When orthorhombic Ca3YNP2 (space group Immm) (under uniaxial strain of +0.75% in the [001] direction) is calculated with r2SCAN meta-GGA, the hole mass (harmonic mean over directions) is 0.309 m_e, the energy relative to the unstrained cell is 0.485 meV/atom and the uniaxial stress, positive in tension is 0.999 GPa.